Calculated properties

Calculations on a two-atom system of uncharged Al and Ga in free space (lowest electronic state found, the interaction energy over the bare nuclei's repulsion) with scalar-relativistic r2SCAN (remark: not checked against measurements) yield a screening function at r = 0.5 Å of 0.0685, a screening function at r = 0.6 Å of 0.0484, a screening function at r = 0.7 Å of 0.0333, a screening function at r = 0.8 Å of 0.0223, a screening function at r = 0.9 Å of 0.0153 and a screening function at r = 1 Å of 0.0108. Calculations on a neutral Ga atom on Ge's site in Cl-passivated Ge(001)-(2×1) (1.28 nm² cell) with rev-vdW-DF2//r2SCAN+rVV10 (remark: r2SCAN+rVV10 missed its lab check) yield an E_seg, 9th → 6th layer (negative if favorable) of 0.00 eV and a segregation energy from the ninth atomic layer to the top atomic layer, with that site's Cl gone to the gas as ½ Cl2 (negative if favourable) of 1.80 eV. Calculations on AlN (wurtzite), Sc content 25% of cation sites ((0001) film at -3% biaxial strain, one quasi-random Al36Sc12N48 cell, uniform polarization reversal through the layered hexagonal structure) with r2SCAN meta-GGA (remark: not checked against measurements) yield a ΔEsw (switching barrier) of 534.4 meV per formula unit and an energy of the switched state relative to the initial state, with the dopant sites unchanged of 4.1 meV per formula unit. Calculations on an isolated pair of neutral Ir and Tl atoms (lowest electronic state found, spin-unrestricted) with scalar-relativistic CCSD(T) (remark: unlike r2SCAN's) yield a number of unpaired electrons (nα − nβ) at r = 0.45 Å of 2. Calculations on an In atom (bonded to 6 O; to 5 O without the defect; 2.84 Å from the defect) at interstitial H (charge +1; as a hydroxyl; nearest metals In at 2.7 Å, In at 2.8 Å, In at 2.8 Å, Ga at 3.0 Å and In at 3.2 Å) in non-crystalline In-Ga oxide of metal composition In:Ga = 3:1 with HSE06 on r2SCAN geometries (remark: such values missed their lab check, which had only other elements; a learned potential made the glass; includes a lasting rearrangement of the glass) yield a ¹¹⁵In C_Q of 202 MHz. With r2SCAN ΔSCF, we obtain for an oxygen–sulfur defect pair (O_i–S_Si) in elemental silicon (charge +2, atom: O with 2 Si at 1.60 to 1.64 Å, part of the defect) (remark: such values missed their lab check; one k-point can split like atoms by about 0.3 eV) a ΔEB(O 1s) relative to O_i (q = 0) of 1.01 eV, an O 1s BE shift due to initial-state effects, relative to the O_i defect at q = 0 of 1.02 eV and a final-state component of the O 1s CLS (vs. O_i with q = 0) of -0.01 eV. Calculations on near-interface oxygen vacancy in a-HfO2/a-SiO2 (0.6 Å into the amorphous HfO2 from interface 2, total charge +1, reaction: H in the O vacancy → the vacancy + H on a nearby anion) with r2SCAN meta-GGA (remark: one path at one site in one model; an end point may not be fully relaxed; the end is hardly a minimum; more than one step, with one saddle converged; the products have a lower arrangement; not checked against measurements) yield an activation energy of the reverse reaction of 0.00 eV. Calculations on dissociative electron attachment to gas-phase RuI(CO)3 producing RuI(CO)2⁻ and CO with ωB97M-V//ωB97X-D3(BJ) (remark: not checked against measurements; unsure, as CCSD(T) disagrees) yield a minimum energy thermochemically required for the reaction at 0 K of -1.31 eV. With rev-vdW-DF2, we obtain for the band of the O-H stretch of hydrogen-bonded OH bonded to Si (the higher in wavenumber of 2 such; one mode per cell) at the reacting site before the step O-H* + O-SiCl3* → (O)2SiCl2* + HCl (earlier: SiCl4 binds at O-H and loses Cl as HCl) on a-SiO2 terminated by OH at an areal density of 4.1 nm⁻² (1.5 nm² cell) (remark: one small patch, and a learned potential made the glass) an average length of the stretching bonds of 0.977 Å. Calculations on a two-atom system of uncharged He and Pt in free space (lowest electronic state found, spin-unrestricted) with scalar-relativistic PBE0 (remark: unlike r2SCAN's) yield a number of unpaired electrons (nα − nβ) at r = 1.8 Å of 0.00. Calculations on an m-HfO2 (110) slab in vacuum (P21/c, 8 cation layers) (with 3 NH3 taken up on each face per 38 Å² cell) with r2SCAN+rVV10 (remark: not checked against measurements; some molecules are loosely bound and turn easily; sensitive to the arrangement of H; the k-mesh can miss a band edge) yield an electron affinity E_vac − EC (bulk EC, avg. of both faces) of 0.94 eV. With HISS, we obtain for the vacancy (v_C) in carbon (Fd-3m) (net spin 3 μB at charge -1 and 2 μB at charge -2) (remark: such values missed their lab check) an emission linewidth at 0 K for electron capture by the -1 charge state of 0.21 eV and a photoluminescence linewidth at 0 K for recombination of a valence-band hole with the defect in charge state -2 of 0.21 eV. With ωB97X-D3(BJ), we obtain for gaseous MoMeF (name: fluoro(methyl)molybdenum) an interatomic distance d(Mo-C) of 2.096 Å, an interatomic distance d(Mo-F) of 1.884 Å and a C-Mo-F bond angle of 124 °. Calculations on an O atom (neighbours Ga at 1.80 Å (which has 4 O), Zn at 1.90 Å (4 O), Zn at 2.01 Å (4 O); 1.72 Å from the defect) at an O vacancy (charge +2; the missing O was bonded to 1 In, 1 Ga and 1 Zn; nearest metals Zn at 1.7 Å, In at 2.3 Å, Ga at 2.3 Å, Ga at 3.3 Å and Zn at 3.5 Å) in a-InGaZnO4 at a low density of 4.75 g/cm³ (1 eV broadening, energy scale calibrated to ZnO's measured peak) with r2SCAN with half a core hole (remark: such values missed their lab check; a learned potential made the glass) yield an O K-edge absorption onset at a cross section of 0.25 Mb of 531.74 eV, a spectral centroid Ec of the oxygen K-edge absorption in the range 528 to 548 eV of 538.85 eV and a photon energy at the only peak of the oxygen K-edge X-ray absorption spectrum of 535.1 eV. Calculations on the dissociation of BOF into BO and F in the gas phase with CCSD(T)//ωB97X-D3(BJ) (remark: not checked against measurements) yield a bond dissociation energy D_0 of 6.84 eV. Calculations on CrB-type calcium monosilicide (averaged over orientations, single crystal with fully diffuse surfaces) with RPBE + a Boltzmann size-effect model (remark: not checked against measurements; its bulk resistivity comes from a calculation that missed its lab check) yield an electrical resistivity at T = 295 K for a square cross-section interconnect line with 5 nm width of 110 uOhm cm, an electrical resistivity at T = 295 K for a square cross-section interconnect line with 10 nm width of 75.3 uOhm cm, an electrical resistivity at T = 295 K for a square cross-section interconnect line with 20 nm width of 57.9 uOhm cm and an electrical resistivity at T = 295 K for a square cross-section interconnect line with 50 nm width of 47.7 uOhm cm.